{"formula": "4H-SiC", "sg": "P6₃mc, #186", "case": "Fe interstitial, 4H structure, charge state +2, defect density 1e20 cm^-3, orientationally averaged, electron-phonon scattering not included", "xc": "PBEsol (partly with r2SCAN force constants) + T-matrix and Boltzmann transport", "remark": "the same calculation in r2SCAN missed its lab check on dopants that give free carriers; the defect's scattering is probably a little low", "reduction of the lattice thermal conductivity at 300 K [%]": 51, "added thermal resistivity at 300 K [m K/kW]": 2.5}
{"formula": "alpha-Al2O3", "sg": "R-3c", "case": "Si on Al's site, charge +1, no free-carrier scattering, 1e20 defects/cm³, averaged over directions", "xc": "PBEsol (partly with r2SCAN force constants) + T-matrix and Boltzmann transport", "remark": "the same calculation in r2SCAN missed its lab check on dopants that give free carriers; the defect's scattering is probably a little low", "reduction of the lattice thermal conductivity at 300 K [%]": 3.5, "added thermal resistivity at 300 K [m K/kW]": 0.99}
{"formula": "monoclinic Ga₂O₃", "case": "Ga vacancy, 1×10²⁰ defects per cm³ on octahedral gallium sites, each of charge -3, ignoring scattering by free electrons and holes, mean over crystal directions", "xc": "PBEsol (partly with r2SCAN force constants) + T-matrix and Boltzmann transport", "remark": "the same calculation in r2SCAN missed its lab check on dopants that give free carriers; the defect's scattering is probably a little low; probably a little high, from the phonon mesh; a lower structure may have been missed; this charge state may not be the stable one", "reduction of the lattice thermal conductivity at 300 K [%]": 26, "added thermal resistivity at 300 K [m K/kW]": 21}
{"formula": "MgO", "case": "substitutional As impurity at the Mg site, N_defect = 1e20 cm^-3, charge state +1, free-carrier scattering omitted", "xc": "r2SCAN + T-matrix and Boltzmann transport", "remark": "this method missed its lab check on dopants that give free carriers; the defect's scattering is probably a little low", "reduction of the lattice thermal conductivity at 300 K [%]": 20, "added thermal resistivity at 300 K [m K/kW]": 4.6}
{"formula": "Si", "case": "Cl interstitial, N_defect = 1e20 cm^-3, charge state +1, free-carrier scattering omitted", "xc": "HSE06 (partly with r2SCAN force constants) + T-matrix and Boltzmann transport", "remark": "the same calculation in r2SCAN missed its lab check on dopants that give free carriers; from a small supercell, whose images affect the defect strongly; rough, as an atom is too loosely held to be harmonic", "reduction of the lattice thermal conductivity at 300 K [%]": 42, "added thermal resistivity at 300 K [m K/kW]": 4.1}
{"formula": "bixbyite In2O3", "sg": "Ia-3", "case": "Au on In's site, S6-symmetric In site, charge +2, no free-carrier scattering, 1e20 defects/cm³", "xc": "r2SCAN + T-matrix and Boltzmann transport", "remark": "this method missed its lab check on dopants that give free carriers; the defect's scattering is probably a little low", "reduction of the lattice thermal conductivity at 300 K [%]": 9.2, "added thermal resistivity at 300 K [m K/kW]": 7.6}
{"formula": "wurtzite AlN", "sg": "P63mc", "case": "In on Al's site, neutral, 1e20 defects/cm³, averaged over directions", "xc": "HSE06 (partly with r2SCAN force constants) + T-matrix and Boltzmann transport", "remark": "the same calculation in r2SCAN missed its lab check", "reduction of the lattice thermal conductivity at 300 K [%]": 59, "added thermal resistivity at 300 K [m K/kW]": 4.3}
{"formula": "zinc-blende GaAs", "sg": "F-43m", "case": "interstitial Al, charge +3, no free-carrier scattering, 1e20 defects/cm³", "xc": "PBEsol (partly with r2SCAN force constants) + T-matrix and Boltzmann transport", "remark": "the same calculation in r2SCAN missed its lab check on dopants that give free carriers; the defect's scattering is probably a little low", "reduction of the lattice thermal conductivity at 300 K [%]": 38, "added thermal resistivity at 300 K [m K/kW]": 17}
{"formula": "GaInZnO₄", "sg": "R3m, #160", "case": "substitutional Sc impurity at the Ga site, 1 × 10²⁰ neutral defects per cm³, ordered configuration, averaged over crystal directions", "xc": "r2SCAN + T-matrix and Boltzmann transport", "remark": "this method missed its lab check; the real, disordered material conducts heat much less well; probably a little high, from the phonon mesh", "reduction of the lattice thermal conductivity at 300 K [%]": 2.3, "added thermal resistivity at 300 K [m K/kW]": 0.94}
{"formula": "zinc-blende AlAs", "sg": "F-43m", "case": "C on As's site, charge -1, no free-carrier scattering, 1e20 defects/cm³", "xc": "HSE06 (partly with r2SCAN force constants) + T-matrix and Boltzmann transport", "remark": "the same calculation in r2SCAN missed its lab check on dopants that give free carriers; the defect's scattering is probably a little low", "reduction of the lattice thermal conductivity at 300 K [%]": 53, "added thermal resistivity at 300 K [m K/kW]": 11}
{"formula": "cubic BAs", "sg": "F-43m", "case": "vacancy on As's site, charge +1, no free-carrier scattering, 1e20 defects/cm³", "xc": "HSE06 (partly with r2SCAN force constants) + T-matrix and Boltzmann transport", "remark": "the same calculation in r2SCAN missed its lab check on dopants that give free carriers; from a small supercell, whose images affect the defect strongly; a lower structure may have been missed; this charge state may not be the stable one", "reduction of the lattice thermal conductivity at 300 K [%]": 94, "added thermal resistivity at 300 K [m K/kW]": 9.5}
{"formula": "wurtzite GaN", "sg": "P63mc", "case": "Na on Ga's site, charge -2, no free-carrier scattering, 1e20 defects/cm³, averaged over directions", "xc": "r2SCAN + T-matrix and Boltzmann transport", "remark": "this method missed its lab check on dopants that give free carriers; the defect's scattering is probably a little low", "reduction of the lattice thermal conductivity at 300 K [%]": 45, "added thermal resistivity at 300 K [m K/kW]": 3.4}
{"formula": "BN", "sg": "F-43m", "case": "P on B's site, charge +2, no free-carrier scattering, 1e20 defects/cm³", "xc": "HSE06 (partly with r2SCAN force constants) + T-matrix and Boltzmann transport", "remark": "the same calculation in r2SCAN missed its lab check on dopants that give free carriers; the defect's scattering is probably a little low", "reduction of the lattice thermal conductivity at 300 K [%]": 40, "added thermal resistivity at 300 K [m K/kW]": 0.73}
{"formula": "zinc-blende GeSi", "sg": "F-43m", "case": "Re on Ge's site, ordered model, charge -1, no free-carrier scattering, 1e20 defects/cm³", "xc": "PBEsol (partly with r2SCAN force constants) + T-matrix and Boltzmann transport", "remark": "the same calculation in r2SCAN missed its lab check on dopants that give free carriers; the real, disordered material conducts heat much less well", "reduction of the lattice thermal conductivity at 300 K [%]": 60, "added thermal resistivity at 300 K [m K/kW]": 14}
{"formula": "diamond (C)", "case": "Cl interstitial, N_defect = 1e20 cm^-3, charge state -1, free-carrier scattering omitted", "xc": "PBEsol (partly with r2SCAN force constants) + T-matrix and Boltzmann transport", "remark": "the same calculation in r2SCAN missed its lab check on dopants that give free carriers; from a small supercell, whose images affect the defect strongly", "reduction of the lattice thermal conductivity at 300 K [%]": 74, "added thermal resistivity at 300 K [m K/kW]": 1.2}
{"formula": "β-Si3N4", "sg": "P63/m", "case": "interstitial Zn, charge +2, no free-carrier scattering, 1e20 defects/cm³, averaged over directions", "xc": "PBEsol (partly with r2SCAN force constants) + T-matrix and Boltzmann transport", "remark": "the same calculation in r2SCAN missed its lab check on dopants that give free carriers; the defect's scattering is probably a little low; this method makes the pure crystal's conductivity far too high; a defect's relative effect may be much too large; rough, as an atom is too loosely held to be harmonic", "reduction of the lattice thermal conductivity at 300 K [%]": 35}